Calculated properties

HSE06 + SOC gives SrP$_3$ (space group C2/m) an intrinsic Seebeck coefficient at 300 K with DOS scattering of -441 μV/K, an intrinsic Seebeck coefficient at 600 K with DOS scattering of -250 μV/K and an intrinsic Seebeck coefficient at 900 K with DOS scattering of -178 μV/K.
r²SCAN + SOC gives ReLa$_2$O$_5$ (space group I4/m) (remark: The undoped crystal's own electrons and holes change the coefficient by 10 μV/K or more up to 10¹⁹ per cm³ at 900 K, and the second set's often at heavier doping and lower temperature too. Those values hang on the gap, and on giving electrons and holes the same relaxation time. r2SCAN usually makes a gap too narrow. HSE06 gives these bands a gap of 1.98 eV) an intrinsic Seebeck coefficient at 600 K with DOS scattering of 462 μV/K and an intrinsic Seebeck coefficient at 900 K with DOS scattering of 361 μV/K.
r²SCAN + SOC gives Al$_2$BaTe$_4$ (space group P4/nbm) an intrinsic Seebeck coefficient at 900 K with DOS scattering of -939 μV/K.
r²SCAN + SOC gives ordered Ga$_{0.5}$Al$_{0.5}$Sb (space group I-42d) (remark: The undoped crystal's own electrons and holes change the coefficient by 10 μV/K or more up to 10¹⁸ per cm³ at 900 K, and the second set's often at heavier doping and lower temperature too. Those values hang on the gap, and on giving electrons and holes the same relaxation time. r2SCAN usually makes a gap too narrow. HSE06 gives these bands a gap of 1.23 eV) an intrinsic Seebeck coefficient at 600 K with DOS scattering of 74 μV/K and an intrinsic Seebeck coefficient at 900 K with DOS scattering of 116 μV/K.
DFT-HSE06 predicts that DyMgIn (space group P-62m) has an intrinsic Seebeck coefficient at 300 K with DOS scattering of 5 μV/K, an intrinsic Seebeck coefficient at 600 K with DOS scattering of 7 μV/K and an intrinsic Seebeck coefficient at 900 K with DOS scattering of 7 μV/K.
r²SCAN + SOC gives TiBa$_3$S$_5$ (space group I4/mcm) an intrinsic Seebeck coefficient at 900 K with DOS scattering of 776 μV/K.
HSE06 + SOC predicts that MgBa$_2$As$_2$ (space group Cmc2$_1$) has an intrinsic Seebeck coefficient at 900 K with DOS scattering of -550 μV/K.
r²SCAN + SOC gives zinc telluride (space group P6$_3$mc) an intrinsic Seebeck coefficient at 900 K with DOS scattering of -887 μV/K.
r²SCAN + SOC gives MgAgAs-type PtErSb (remark: The undoped crystal's own electrons and holes change the coefficient by 10 μV/K or more up to 10¹⁸ per cm³ at 300 K, up to 10¹⁹ at 600 K and up to 10¹⁹ at 900 K, and the second set's often at heavier doping and lower temperature too. Those values hang on the gap, and on giving electrons and holes the same relaxation time. In the DFT code and without spin-orbit coupling, HSE06 gives these bands a gap of 0.67 eV) an intrinsic Seebeck coefficient at 300 K with DOS scattering of -163 μV/K, an intrinsic Seebeck coefficient at 600 K with DOS scattering of -94 μV/K and an intrinsic Seebeck coefficient at 900 K with DOS scattering of -77 μV/K.
HSE06 + SOC gives Cs2Te3 (space group Cmc21) an intrinsic Seebeck coefficient at 600 K with DOS scattering of -909 μV/K and an intrinsic Seebeck coefficient at 900 K with DOS scattering of -616 μV/K.
HSE06 + SOC predicts that In$_5$AgSe$_8$ (space group P-42m) has an intrinsic Seebeck coefficient at 900 K with DOS scattering of -598 μV/K.
r²SCAN + SOC predicts that ordered CdTe$_{0.25}$Se$_{0.75}$ (space group Pmm2) (remark: The undoped crystal's own electrons and holes change the coefficient by 10 μV/K or more up to 10¹⁸ per cm³ at 900 K, and the second set's often at heavier doping and lower temperature too. Those values hang on the gap, and on giving electrons and holes the same relaxation time. r2SCAN usually makes a gap too narrow. HSE06 gives these bands a gap of 1.16 eV) has an intrinsic Seebeck coefficient at 600 K with DOS scattering of -638 μV/K and an intrinsic Seebeck coefficient at 900 K with DOS scattering of -421 μV/K.
DFT-HSE06 gives AgDyTe$_2$ (space group P-42$_1$m) an intrinsic Seebeck coefficient at 900 K with DOS scattering of 471 μV/K.
r²SCAN + SOC gives TaScS$_4$ (space group P2/m) (remark: The undoped crystal's own electrons and holes change the coefficient by 10 μV/K or more up to 10¹⁸ per cm³ at 300 K, up to 10¹⁹ at 600 K and up to 10²⁰ at 900 K, and the second set's often at heavier doping and lower temperature too. Those values, of which some even have their sign reversed, hang on the gap, and on giving electrons and holes the same relaxation time. r2SCAN usually makes a gap too narrow. HSE06 gives these bands a gap of 0.70 eV) an intrinsic Seebeck coefficient at 300 K with DOS scattering of -306 μV/K, an intrinsic Seebeck coefficient at 600 K with DOS scattering of -120 μV/K and an intrinsic Seebeck coefficient at 900 K with DOS scattering of -86 μV/K.
HSE06 + SOC predicts that Cu$_2$Mg$_2$Ba$_3$P$_4$ (space group P-3m1) has an intrinsic Seebeck coefficient at 600 K with DOS scattering of 520 μV/K and an intrinsic Seebeck coefficient at 900 K with DOS scattering of 368 μV/K.
r²SCAN + SOC gives Ge$_3$As$_2$P (space group C2/m) (remark: The undoped crystal's own electrons and holes change the coefficient by 10 μV/K or more up to 10¹⁸ per cm³ at 600 K and up to 10¹⁹ at 900 K, and the second set's often at heavier doping and lower temperature too. Those values hang on the gap, and on giving electrons and holes the same relaxation time. r2SCAN usually makes a gap too narrow. HSE06 gives these bands a gap of 0.98 eV) an intrinsic Seebeck coefficient at 600 K with DOS scattering of 196 μV/K and an intrinsic Seebeck coefficient at 900 K with DOS scattering of 200 μV/K.
r²SCAN + SOC predicts that La5O2NS4 (space group C2/m) has an intrinsic Seebeck coefficient at 900 K with DOS scattering of 74 μV/K.
HSE06 + SOC predicts that RhAsS (space group Pca2$_1$) has an intrinsic Seebeck coefficient at 900 K with DOS scattering of 227 μV/K.
r²SCAN + SOC gives alpha-tungstia (space group P4/ncc) (remark: The undoped crystal's own electrons and holes change the coefficient by 10 μV/K or more up to 10¹⁸ per cm³ at 900 K, and the second set's often at heavier doping and lower temperature too. Those values hang on the gap, and on giving electrons and holes the same relaxation time. r2SCAN usually makes a gap too narrow. HSE06 gives these bands a gap of 2.33 eV) an intrinsic Seebeck coefficient at 900 K with DOS scattering of -845 μV/K.
r²SCAN + SOC gives InSeF (space group C2/m) an intrinsic Seebeck coefficient at 900 K with DOS scattering of -774 μV/K.
r²SCAN + SOC gives Cu2MgSiTeSe3 (space group Cm) (remark: The undoped crystal's own electrons and holes change the coefficient by 10 μV/K or more up to 10¹⁸ per cm³ at 900 K, and the second set's often at heavier doping and lower temperature too. Those values hang on the gap, and on giving electrons and holes the same relaxation time. r2SCAN usually makes a gap too narrow. HSE06 gives these bands a gap of 1.70 eV) an intrinsic Seebeck coefficient at 600 K with DOS scattering of -898 μV/K and an intrinsic Seebeck coefficient at 900 K with DOS scattering of -589 μV/K.
r²SCAN + SOC gives ordered Hg$_{0.5}$Cd$_{0.5}$Te (space group Pmn2$_1$) (remark: The undoped crystal's own electrons and holes change the coefficient by 10 μV/K or more up to 10¹⁸ per cm³ at 300 K, up to 10¹⁹ at 600 K and up to 10²⁰ at 900 K, and the second set's often at heavier doping and lower temperature too. Those values, of which some even have their sign reversed, hang on the gap, and on giving electrons and holes the same relaxation time. r2SCAN usually makes a gap too narrow. HSE06 gives these bands a gap of 0.45 eV) an intrinsic Seebeck coefficient at 300 K with DOS scattering of -164 μV/K, an intrinsic Seebeck coefficient at 600 K with DOS scattering of -81 μV/K and an intrinsic Seebeck coefficient at 900 K with DOS scattering of -61 μV/K.
HSE06 + SOC predicts that yttrium diselenide (space group P2$_1$/c) has an intrinsic Seebeck coefficient at 300 K with DOS scattering of -541 μV/K, an intrinsic Seebeck coefficient at 600 K with DOS scattering of -230 μV/K and an intrinsic Seebeck coefficient at 900 K with DOS scattering of -130 μV/K.
r²SCAN + SOC gives MoV$_2$O$_8$ (space group Cmm2) (remark: The undoped crystal's own electrons and holes change the coefficient by 10 μV/K or more up to 10¹⁸ per cm³ at 900 K, and the second set's often at heavier doping and lower temperature too. Those values hang on the gap, and on giving electrons and holes the same relaxation time. r2SCAN usually makes a gap too narrow. HSE06 gives these bands a gap of 2.12 eV) an intrinsic Seebeck coefficient at 600 K with DOS scattering of -534 μV/K and an intrinsic Seebeck coefficient at 900 K with DOS scattering of -323 μV/K.